{"formula": "Al2PSb", "sg": "Pmc21", "case": "Pb substituting for Al (site 2 of 2), 1 in 16", "xc": "DFT-LDA", "remark": "doubtful: it includes the strain energy of another functional's geometry", "energy of substitution [eV]": 1.57}
{"formula": "SrLaAuIn", "sg": "F-43m", "case": "Ba substituting for La, 1 in 8", "xc": "r²SCAN", "energy of substitution [eV]": 0.29}
{"formula": "Sc2Ir", "sg": "Fd-3m", "case": "Hf substituting for Sc (6-fold site), 1 in 16", "xc": "PET-MAD-S 1.6 (machine-learned potential)", "energy of substitution [eV]": -0.21}
{"formula": "hexagonal intermetallic Nb₂Fe₃Co", "sg": "P6₃/mmc", "case": "Al on the Fe site, 1/18 substitution", "xc": "BEEF-vdW", "remark": "doubtful: it includes the strain energy of another functional's geometry", "energy of substitution [eV]": -0.75}
{"formula": "trigonal Ti₂NbSi₂C₅", "sg": "P3m1", "case": "Ge on the C site (next to 3 Si and 1 Ti), 1/15 substitution", "xc": "HSE", "energy of substitution [eV]": 1.57}
{"formula": "orthorhombic intermetallic Ti₃Pt₂Zn", "sg": "Pmma", "case": "Mn on the Ti site (next to 6 Pt, 4 Ti and 2 Zn), 1/12 substitution", "xc": "PET-OMat-S (machine-learned potential)", "energy of substitution [eV]": 0.72}
{"formula": "tetragonal intermetallic ZnAl", "sg": "P4/mmm", "case": "Cd on the Zn site, 1/16 substitution", "xc": "r2SCAN+SOC", "remark": "doubtful: it includes the strain energy of another functional's geometry", "energy of substitution [eV]": 0.53}
{"formula": "trigonal Hf₃Ta₂NbC₆ (hafnium tantalum niobium carbide)", "sg": "P3m1", "case": "Zr on the Hf site (site 2 of 3), 1/9 substitution", "xc": "GGA-PBEsol", "energy of substitution [eV]": 0.16}
{"formula": "hexagonal Ca₅Ir₃O₁₂ (calcium iridium oxide)", "sg": "P6̄2m", "case": "Bi on the Ir site, 1/6 substitution", "xc": "DFT-LDA", "remark": "doubtful: it includes the strain energy of another functional's geometry", "energy of substitution [eV]": 0.25}
{"formula": "orthorhombic ordered ZnS₀.₇₅Te₀.₂₅", "sg": "Amm2", "case": "P on the Te site, 1/4 substitution", "xc": "GGA-PBEsol", "energy of substitution [eV]": 0.55}
{"formula": "orthorhombic H₂MoO₃Cl₂", "sg": "Pmn2₁", "case": "W on the Mo site, 1/4 substitution", "xc": "HSE", "remark": "doubtful: it includes the strain energy of another functional's geometry", "energy of substitution [eV]": -0.47}
{"formula": "monoclinic Ge₆Si₅C", "sg": "Pm", "case": "P on the Ge site (site 2 of 6), 1/12 substitution", "xc": "GGA-PBEsol", "energy of substitution [eV]": -0.22}
{"formula": "cubic Ca₂Nb₂O₇ (calcium pyroniobate)", "sg": "Fd3̄m", "case": "Ru on the Ca site, 1/8 substitution", "xc": "SevenNet-l3i5 (machine-learned potential)", "energy of substitution [eV]": 7.40}
{"formula": "L12 GaFe₃", "sg": "Pm3̄m", "case": "Nb on the Ga site, 1/8 substitution", "xc": "PET-OMat-S (machine-learned potential)", "energy of substitution [eV]": 1.06}
{"formula": "RaFAt", "sg": "P4/nmm", "case": "Cl substituting for F, 1 in 8", "xc": "r2SCAN+D4", "energy of substitution [eV]": 2.40}
{"formula": "trigonal MgI₂ (magnesium iodide)", "sg": "P3m1", "case": "Te on the I site (site 3 of 6), 1/24 substitution", "xc": "rVV10", "energy of substitution [eV]": 2.39}
{"formula": "trigonal CaIn₂Ge₂ (calcium indium germanide)", "sg": "P3̄m1", "case": "La on the Ca site, 1/6 substitution", "xc": "r2SCAN+SOC", "energy of substitution [eV]": -0.46}
{"formula": "Cr3Si-type AlMo₃", "case": "Sn on the Al site, 1/8 substitution", "xc": "HSE", "remark": "doubtful: it includes the strain energy of another functional's geometry", "energy of substitution [eV]": 1.24}
{"formula": "D022 HfGa3", "sg": "I4/mmm", "case": "In substituting for Ga (site 2 of 2), 1 in 27", "xc": "DFT-LDA", "remark": "doubtful: it includes the strain energy of another functional's geometry", "energy of substitution [eV]": 0.45}
{"formula": "Y3NiAl3Ge2", "sg": "P31m", "case": "Ga substituting for Ge, 1 in 6", "xc": "r2SCAN+SOC", "energy of substitution [eV]": 0.28}
{"formula": "Ag2SbAlTe4", "sg": "I-4", "case": "Pb substituting for Ag (site 2 of 2), 1 in 10", "xc": "r2SCAN+rVV10", "remark": "doubtful", "energy of substitution [eV]": 0.67}
{"formula": "tetragonal Zn₂GeO₄ (zinc germanate)", "sg": "I4₁/amd", "case": "Bi on the Ge site, 1/4 substitution", "xc": "DFT-LDA", "remark": "doubtful: it includes the strain energy of another functional's geometry", "energy of substitution [eV]": 3.01}
{"formula": "cubic intermetallic ZrIn₆", "sg": "Fm3̄m", "case": "Ag on the In site, 1/24 substitution", "xc": "GGA-PBEsol", "energy of substitution [eV]": -0.35}
{"formula": "orthorhombic Ta₅B₂Ge", "sg": "Fmmm", "case": "Hf on the Ta site (4-fold site), 1/20 substitution", "xc": "HSE", "energy of substitution [eV]": 1.25}
{"formula": "tetragonal Cu₃AsS₄", "sg": "I4̄2m", "case": "Ir on the As site, 1/4 substitution", "xc": "HSE", "remark": "doubtful: it includes the strain energy of another functional's geometry", "energy of substitution [eV]": 0.67}
{"formula": "trigonal Zr₃SSe₃Te₂", "sg": "P3m1", "case": "P on the Te site (site 1 of 2), 1/8 substitution", "xc": "MS-PBEl", "remark": "doubtful: it includes the strain energy of another functional's geometry", "energy of substitution [eV]": 1.02}
{"formula": "tetragonal intermetallic Y₂RuNi₃Ga₄", "sg": "P4̄m2", "case": "Zn on the Ga site (site 2 of 3), 1/16 substitution", "xc": "SG4", "remark": "doubtful: it includes the strain energy of another functional's geometry", "energy of substitution [eV]": 0.69}
{"formula": "orthorhombic Zr₃CAs", "sg": "Cmcm", "case": "Si on the As site, 1/6 substitution", "xc": "GGA-PBEsol", "energy of substitution [eV]": 0.92}
{"formula": "Ga2Al3N3P2", "sg": "R3m", "case": "Si substituting for P (next to 1 Al and 3 Ga), 1 in 8", "xc": "PET-OMAD-S (machine-learned potential)", "energy of substitution [eV]": 1.40}
{"formula": "tetragonal YAu₂Si₂ (yttrium gold silicide)", "sg": "I4/mmm", "case": "Ge on the Si site, 1/10 substitution", "xc": "r²SCAN", "energy of substitution [eV]": 0.25}
{"formula": "Ba3YSb3", "sg": "C2/c", "case": "Ca substituting for Ba (4-fold site), 1 in 12", "xc": "HSE", "energy of substitution [eV]": 0.41}
{"formula": "monoclinic GeS₂O₈", "sg": "C2/m", "case": "N on the O site (site 2 of 3), 1/24 substitution", "xc": "r2SCAN+D3(BJ)", "energy of substitution [eV]": 5.05}